Calculated properties

Within r2SCAN+rVV10, an isolated Y adatom on Mo(110) is found to have a distance to the nearest Mo atom (at the easiest hop's saddle) of 2.77 Å, a height above the clean surface's outermost atom (at the easiest hop's saddle) of 2.32 Å, a Bader charge (at the easiest hop's saddle) of 1.22 e and a magnitude of its Hirshfeld spin moment (at the easiest hop's saddle) of 0.00 μB.